Simulation summary

| Crystal | Space group | Theory | Result |
|---|---|---|---|
| Mo2Nb5TaW4 | I4mm | MACE-MPA-0 (machine-learned potential) | shear modulus (Hill average) 81.49 GPa; Young's modulus (Hill average) 222.2 GPa; highest zone-centre vibration of the computed cell 241.5 cm⁻¹; energy of mixing from Ta3W2Mo and Nb3W2Mo in the P4/mmm structure 0.849 meV/atom; Poisson's ratio (Hill average) 0.363; longitudinal speed of sound in a polycrystal 5.443 km/s |
| HfMn8Ta3 | P3m1 | MACE-MPA-0 (machine-learned potential) | shear modulus (Hill average) 57.74 GPa; Young's modulus (Hill average) 158.4 GPa; elastic constant C11 290.5 GPa; elastic constant C12 177.8 GPa; elastic constant C13 156.6 GPa; elastic constant C33 295.1 GPa |
| Al2FeRh | P4/mmm | MACE-MPA-0 (machine-learned potential) | shear modulus (Hill average) 117.9 GPa; Young's modulus (Hill average) 294.3 GPa; elastic constant C11 318.1 GPa; elastic constant C12 126.7 GPa; elastic constant C13 127.9 GPa; elastic constant C33 353.7 GPa |
| B2Ta2W | P4/mbm | PET-OMat-S (machine-learned potential) | shear modulus (Hill average) 195.3 GPa; Young's modulus (Hill average) 477.4 GPa; elastic constant C11 555.7 GPa; elastic constant C12 134.2 GPa; elastic constant C13 182.3 GPa; elastic constant C33 472.6 GPa |
| Ba2AuO2Cl | R-3m | r2SCAN | shear modulus (Hill average) 14.37 GPa; Young's modulus (Hill average) 39.08 GPa; elastic constant C11 72.95 GPa; elastic constant C12 41.92 GPa; elastic constant C13 31.68 GPa; elastic constant C33 64.03 GPa |
| Ir4P2Sb2ScTa2Y | Pm | PET-OMAD-S (machine-learned potential) | shear modulus (Hill average) 59.06 GPa; Young's modulus (Hill average) 156.7 GPa; highest zone-centre vibration of the computed cell 307.7 cm⁻¹; energy of mixing from YScTa2Ir4Sb4 and YScTa2Ir4P4 in the Pm structure 30.86 meV/atom; Poisson's ratio (Hill average) 0.326; longitudinal speed of sound in a polycrystal 4.496 km/s |
| Al2AsGa4N3P2 | R3 | SevenNet-l3i5 (machine-learned potential) | shear modulus (Hill average) 25.90 GPa; Young's modulus (Hill average) 69.84 GPa; elastic constant C11 101.2 GPa; elastic constant C12 56.09 GPa; elastic constant C13 57.16 GPa; elastic constant C33 163.3 GPa |
| Co4Fe5 | I4/mmm | EAM (force field) | shear modulus (Hill average) 69.67 GPa; Young's modulus (Hill average) 185.8 GPa; elastic constant C11 222.6 GPa; elastic constant C12 168.5 GPa; elastic constant C13 167.2 GPa; elastic constant C33 220.6 GPa |
| AlIn2Zr3 | P4/mmm | PET-OMAD-S (machine-learned potential) | shear modulus (Hill average) 51.86 GPa; Young's modulus (Hill average) 132.9 GPa; elastic constant C11 161.3 GPa; elastic constant C12 64.90 GPa; elastic constant C13 77.54 GPa; elastic constant C33 150.1 GPa |
| Zr3PdZn2 | P4/mmm | PET-OMat-S (machine-learned potential) | shear modulus (Hill average) 32.27 GPa; Young's modulus (Hill average) 88.31 GPa; elastic constant C11 133.9 GPa; elastic constant C12 100.8 GPa; elastic constant C13 101.6 GPa; elastic constant C33 131.5 GPa |
| SrMg2P2O8 | P-3 | SevenNet-0 (machine-learned potential) | shear modulus (Hill average) 27.13 GPa; Young's modulus (Hill average) 72.43 GPa; elastic constant C11 115.1 GPa; elastic constant C12 54.55 GPa; elastic constant C13 52.86 GPa; elastic constant C33 107.0 GPa |
| BaGe2Sr | Pmc2_1 | PET-MAD-S 1.6 (machine-learned potential) | shear modulus (Hill average) 26.78 GPa; Young's modulus (Hill average) 65.13 GPa; Poisson's ratio (Hill average) 0.216; longitudinal speed of sound in a polycrystal 3.861 km/s; transverse speed of sound in a polycrystal 2.324 km/s; elastic Debye temperature 243.6 K |
| Ni8Cu | I4/mmm | EAM (force field) | shear modulus (Hill average) 84.60 GPa; Young's modulus (Hill average) 218.6 GPa; elastic constant C11 312.5 GPa; elastic constant C12 70.15 GPa; elastic constant C13 142.5 GPa; elastic constant C33 239.7 GPa |
| Cr2MoN4W | P3m1 | PET-OMAD-S (machine-learned potential) | shear modulus (Hill average) 205.5 GPa; Young's modulus (Hill average) 513.0 GPa; elastic constant C11 573.9 GPa; elastic constant C12 203.3 GPa; elastic constant C13 198.6 GPa; elastic constant C33 726.8 GPa |
| CrTi5 | Cmmm | MACE-MPA-0 (machine-learned potential) | shear modulus (Hill average) 42.78 GPa; Young's modulus (Hill average) 115.3 GPa; Poisson's ratio (Hill average) 0.347; longitudinal speed of sound in a polycrystal 6.022 km/s; transverse speed of sound in a polycrystal 2.912 km/s; elastic Debye temperature 386.9 K |
| AlCuNi2 | R-3m | MACE-MPA-0 (machine-learned potential) | shear modulus (Hill average) 65.78 GPa; Young's modulus (Hill average) 173.2 GPa; elastic constant C11 261.8 GPa; elastic constant C12 117.2 GPa; elastic constant C13 91.11 GPa; elastic constant C33 292.7 GPa |
| O6Sb2Sr | C2/m | r2SCAN | shear modulus (Hill average) 48.72 GPa; Young's modulus (Hill average) 124.3 GPa; Poisson's ratio (Hill average) 0.276; longitudinal speed of sound in a polycrystal 5.482 km/s; transverse speed of sound in a polycrystal 3.050 km/s; elastic Debye temperature 409.6 K |
| In3Sc2Sr | P4/mmm | MACE-MPA-0 (machine-learned potential) | shear modulus (Hill average) 18.80 GPa; Young's modulus (Hill average) 49.89 GPa; elastic constant C11 54.43 GPa; elastic constant C12 46.96 GPa; elastic constant C13 39.89 GPa; elastic constant C33 71.97 GPa |
| Pb2SSe | Fmmm | PET-MAD-S 1.6 (machine-learned potential) | shear modulus (Hill average) 24.65 GPa; Young's modulus (Hill average) 63.79 GPa; Poisson's ratio (Hill average) 0.294; longitudinal speed of sound in a polycrystal 3.303 km/s; transverse speed of sound in a polycrystal 1.783 km/s; elastic Debye temperature 194.8 K |
| Ga3BP4 | Pmm2 | PET-OMAD-S (machine-learned potential) | shear modulus (Hill average) 56.76 GPa; Young's modulus (Hill average) 141.4 GPa; Poisson's ratio (Hill average) 0.246; Vickers hardness (empirical estimate) 8.571 GPa; longitudinal speed of sound in a polycrystal 6.442 km/s; transverse speed of sound in a polycrystal 3.741 km/s |
| half-Heusler BiLiMg | - | PET-OMAD-S (machine-learned potential) | shear modulus (Hill average) 20.83 GPa; Young's modulus (Hill average) 50.94 GPa; elastic constant C11 52.87 GPa; elastic constant C12 19.52 GPa; elastic constant C44 24.17 GPa; Poisson's ratio (Hill average) 0.223 |
| MgGa2Al2 | I4/mmm | PET-OMat-S (machine-learned potential) | shear modulus (Hill average) 14.44 GPa; Young's modulus (Hill average) 39.94 GPa; elastic constant C11 75.28 GPa; elastic constant C12 44.05 GPa; elastic constant C13 41.13 GPa; elastic constant C33 114.5 GPa |
| CMoV | P3m1 | SevenNet-l3i5 (machine-learned potential) | shear modulus (Hill average) 72.37 GPa; Young's modulus (Hill average) 194.0 GPa; elastic constant C11 301.1 GPa; elastic constant C12 122.4 GPa; elastic constant C13 169.4 GPa; elastic constant C33 307.1 GPa |
| NbNiTa | Fddd | MACE-MPA-0 (machine-learned potential) | shear modulus (Hill average) 56.40 GPa; Young's modulus (Hill average) 155.2 GPa; Poisson's ratio (Hill average) 0.376; longitudinal speed of sound in a polycrystal 4.965 km/s; transverse speed of sound in a polycrystal 2.214 km/s; elastic Debye temperature 295.1 K |